Calculated properties

TiTa4W3 (010) [Pmmm, No. 47], top layer Ta2W2, then TiTa2W and, on the other side, top layer TiTa2W, then Ta2W2 by r2SCAN => mean surface energy 2.88 J/m², mean tensile surface stress averaged over directions 3.2 N/m
InAl2As3 [Cc, No. 9], substitutional oxygen impurity at the arsenic site, site 4a at 0.14 0.09 0.39, in the growth that favours it most by r2SCAN+rVV10 with HSE06 band edges => formation energy with Fermi level at valence band top (charge +1) 1.82 eV, formation energy with Fermi level at valence band top (charge 0) 2.80 eV, formation energy with Fermi level at valence band top (charge -1) 3.53 eV, formation energy with Fermi level at valence band top (charge -2) 5.82 eV, formation energy with Fermi level at valence band top (charge -3) 8.10 eV
Ca2CoRhSn4 (010) [Amm2, No. 38], top layer Ca2CoRhSn4, then Ca2CoRhSn4 by r2SCAN => surface energy 1.0 J/m2
YAlO3 [Pnma] by r2SCAN => energy of formation -3.6 eV/atom; vs measured: formation enthalpy = -1813.4 kJ/mol, or -3.7589 eV/atom (perovskite, 298 K)